Task: estimate the DFT-PBEsol result for a 4-atom Re cluster on CH3-terminated Si(111), with one CH3 per top-layer Si atom (lowest form found, unreacted with the surface) (remark: the same calculation in r2SCAN+rVV10 missed its lab check; may include a change of the surface itself; rests on an intact structure that is metastable against reacting with the surface).
Answer: island binding energy per atom with respect to well-separated adatoms (> 0 if bound) 3.99 eV, energy to remove one atom from the cluster as an isolated adatom 6.05 eV and fragmentation energy into adsorbed clusters of 2 and 2 atoms 6.31 eV

Q: What does r²SCAN+rVV10 give for a cluster of 3 Ti atoms on the bare GaN(10-10) surface (lowest form found, unreacted with the surface) (remark: this method missed its lab check; the intact adatom is only metastable; rests on an intact structure that is metastable against reacting with the surface)?
A: The island binding energy per atom with respect to well-separated adatoms (> 0 if bound) is 0.10 eV and the energy to remove one atom from the cluster as an isolated adatom is -0.03 eV.

Task: estimate the DFT-PBEsol result for 3-atom palladium cluster on an unsupported MoS2 monolayer with one out of 16 upper-layer S atoms missing (lowest form found, unreacted with the surface) (remark: the same calculation in r2SCAN+rVV10 missed its lab check; each separated part has a vacancy of its own; a cluster fell apart in this method; the flat form isn't level).
Answer: island binding energy per atom with respect to well-separated adatoms (> 0 if bound) -1.08 eV and energy to remove one atom from the cluster as an isolated adatom -1.51 eV

Task: estimate the RPBE result for a 3-atom Bi cluster on Ru(0001) covered by a full monolayer of H in fcc hollow sites (lowest form found, unreacted with the surface) (remark: the same calculation in r2SCAN+rVV10 missed its lab check; includes the adatoms' reaction with the surface's H).
Answer: island binding energy per atom with respect to well-separated adatoms (> 0 if bound) -0.11 eV and energy to remove one atom from the cluster as an isolated adatom -0.20 eV

Q: What does DFT-PBEsol give for a 5-atom Fe cluster on bare GaAs(110) (lowest form found, unreacted with the surface) (remark: the same calculation in r2SCAN+rVV10 missed its lab check; a larger cell may hold a lower, longer shape; rests on an intact structure that is metastable against reacting with the surface; a cluster reacted with the surface in this method; the heaped form may be barely stable, or a saddle; its magnetic state differs between methods; the flat form isn't level)?
A: The island binding energy per atom with respect to well-separated adatoms (> 0 if bound) is 0.55 eV, the formation energy per atom relative to the bulk metal is 1.60 eV, the per-atom atomisation energy of the adsorbed cluster into gas-phase atoms, leaving the clean slab is 4.06 eV and the fragmentation energy into adsorbed clusters of 3 and 2 atoms is -0.65 eV.